First-principles data

At the r²SCAN with HSE06 band edges level, a nitrogen substitutional on oxygen in monoclinic AgBO2 (#9) (4a (0.08, 0.04, 0.29)) (remark: further charges may be stable) shows a transition level above valence band (0/-1) of 1.23 eV and a transition level below conduction band (0/-1) of 1.54 eV.
According to DD-RSH-CAM, an oxygen-site vacancy in monoclinic lead zirconium titanium oxide (Pb4Zr3TiO12) (#8) (2a (0.2, 0, 0.1)) (remark: further charges may be stable; The perfect crystal gains by a distortion that a defect or a carrier set off in another calculation, so it is probably unstable at 0 K, and these numbers are for the undistorted form) has a transition level above valence band (+2/0) of 3.23 eV and a transition level below conduction band (+2/0) of 1.25 eV.
According to DD-RSH-CAM, Al on Zn's site in ZnAl2S4 (Fd-3m) (remark: further charges may be stable) has a transition level above valence band (+1/-1) of 3.76 eV and a transition level below conduction band (+1/-1) of 0.10 eV.
At the HSE06 level, O on P's site in CdGeAsP (Cc) (remark: further charges may be stable) shows a transition level above valence band (+1/-1) of 0.64 eV and a transition level below conduction band (+1/-1) of 0.39 eV.
According to HSE06, a fluorine substitutional on oxygen in monoclinic Bi2(SeO3)2(SeO4) (#15) (8f site, fractional coordinates 0.21, 0.4, 0.02) has a transition level above valence band (+1/0) of 2.39 eV, a transition level below conduction band (+1/0) of 2.60 eV, a transition level above valence band (0/-1) of 3.11 eV and a transition level below conduction band (0/-1) of 1.88 eV.
At the DD-RSH-CAM level, an iron substitutional on gallium in tetragonal AgGaGeS4 (#82) shows a transition level above valence band (0/-1) of 1.93 eV and a transition level below conduction band (0/-1) of 1.81 eV.
At the HSE06 level, an oxygen substitutional on sulfur paired with a sulfur-site vacancy in molybdenite (MoS2) (#194) shows a transition level above valence band (0/-1) of 0.78 eV and a transition level below conduction band (0/-1) of 0.65 eV.
At the HSE06 level, a tantalum antisite on the strontium site in hexagonal strontium tantalum oxide (Sr4Ta2O9) (#176) (Wyckoff position 2b at (0, 0, 0)) (remark: further charges may be stable; From another starting structure this defect rearranged the whole cell, so a lower form exists, its energies are upper limits, and its levels may be wrong) shows a transition level above valence band (-1/-3) of 5.54 eV and a transition level below conduction band (-1/-3) of 0.35 eV.